DFT results

r2SCAN+rVV10 predicts that Hg₃Te₂I₂ (space group No. 15) has a calculated least direct gap of 1.77 eV and a calculated band gap with spin-orbit coupling of 1.52 eV. Experiment gives Hg3Te2I2 (C2/c) a band gap of 1.93 eV (direct) and a band gap of 1.93 eV. DFT-HSE06 predicts that K₂TlRuBr₆ (space group No. 2) has a calculated least direct gap of 1.98 eV. DFT-HSE06 predicts that Sn₆TaOF₁₅ (space group No. 9) has a calculated least direct gap of 4.79 eV, a calculated band gap with spin-orbit coupling of 4.70 eV and a calculated least direct gap with spin-orbit coupling of 4.71 eV. r2SCAN+rVV10 gives C₁₂H₁₉Cl₃O₂ (space group No. 4) a calculated least direct gap of 4.76 eV. DFT-HSE06 predicts that RuMo₂S₄ (space group No. 2) has a calculated least direct gap of 1.07 eV and a calculated band gap with spin-orbit coupling of 1.07 eV. DFT-HSE06 gives KNaNpCl₆ (space group No. 163) a calculated least direct gap of 3.70 eV. DFT-r2SCAN predicts that K₃Pb₂PaO₆ (space group No. 164) has a calculated least direct gap of 3.30 eV and a calculated band gap with spin-orbit coupling of 3.02 eV. DFT-HSE06 gives FeInIrO₆ (space group No. 163) a calculated least direct gap of 1.22 eV. DFT-r2SCAN predicts that AuScS2 (space group P2/c) has a calculated least direct gap of 1.74 eV and a calculated band gap with spin-orbit coupling of 1.07 eV. DFT-HSE06 predicts that Cs₂RbZrCl₆ (space group No. 166) has a calculated least direct gap of 1.66 eV. DFT-HSE06 gives CsTmZnSe₃ (space group No. 63) (remark: 4f levels left out) a calculated least direct gap of 3.16 eV. GW (G₀W₀@r2SCAN) predicts that Cs₂Ni₃Se₄ (space group No. 69) has a calculated least direct gap of 1.57 eV, a quasiparticle weight at valence top of 0.68, a quasiparticle weight at conduction bottom of 0.70, a calculated band gap with spin-orbit coupling of 1.41 eV and a calculated least direct gap with spin-orbit coupling of 1.56 eV. DFT-HSE06 predicts that Rb3Tl2I5 (space group C2/m) has a calculated least direct gap of 3.83 eV, a calculated band gap with spin-orbit coupling of 3.36 eV and a calculated least direct gap with spin-orbit coupling of 3.38 eV. DFT-HSE06 predicts that CsAg2IBr2 (space group P21/m) has a calculated least direct gap of 3.13 eV, a calculated band gap with spin-orbit coupling of 2.98 eV and a calculated least direct gap with spin-orbit coupling of 2.98 eV. r2SCAN+U predicts that Sr₅Cr₃O₁₂F (space group No. 173) has a calculated least direct gap of 0.60 eV. DFT-HSE06 gives RbK₂MgBr₅ (space group No. 71) a calculated least direct gap of 5.04 eV and a calculated band gap with spin-orbit coupling of 4.98 eV. GW (G₀W₀@r2SCAN) predicts that Na6Be8O11 (space group P-1) has a calculated least direct gap of 7.05 eV, a quasiparticle weight at valence top of 0.80 and a quasiparticle weight at conduction bottom of 0.87. DFT-HSE06 predicts that Tl₄TiS₄ (space group No. 14) has a calculated least direct gap of 2.97 eV, a calculated band gap with spin-orbit coupling of 2.72 eV and a calculated least direct gap with spin-orbit coupling of 2.76 eV. DFT-HSE06 gives Mg2CrO2(BO3) (space group Pbam) a calculated least direct gap of 5.11 eV. DFT-HSE06 gives FrEuO2 (space group P63/mmc) a calculated least direct gap of 3.30 eV. DFT-r2SCAN predicts that PbPtPuO₆ (space group No. 163) has a calculated least direct gap of 1.10 eV and a calculated band gap with spin-orbit coupling of 1.01 eV. DFT-HSE06 predicts that C₁₄H₁₂BrClOS (space group No. 1) has a calculated least direct gap of 4.52 eV and a calculated band gap with spin-orbit coupling of 4.47 eV. DFT-HSE06 predicts that Cs2(NH3)H2 (space group Cm) has a calculated least direct gap of 3.98 eV and a calculated band gap with spin-orbit coupling of 3.91 eV. DFT-HSE06 predicts that ordered Rb₀.₅K₀.₅Cu₂P (space group No. 119) has a calculated least direct gap of 1.45 eV and a calculated band gap with spin-orbit coupling of 1.43 eV.